First-principles data

(101) surface of α-cristobalite SiO2 with a single-silanol density of 4.9 nm⁻², C atom (in C6H15HfN2; bonded to H, N, C and Hf) of the adsorbed product of the step O-Hf(NEtMe)3* → O-Hf(NEtMe)(NMeCHMe)* + HNEtMe (earlier: Hf(NEtMe)4 binds at O-H and loses NEtMe as HNEtMe), areal coverage of 0.61 per square nanometer
functional: r2SCAN+rVV10
remark: the product may have lower forms
bond length d(C-H): 1.10 Å
bond length d(C-N): 1.47 Å
bonded C–C distance: 1.52 Å
bond length d(C-Hf): 2.19 Å
perpendicular height above the outermost heavy atom of the adsorbate-free substrate: 2.6 Å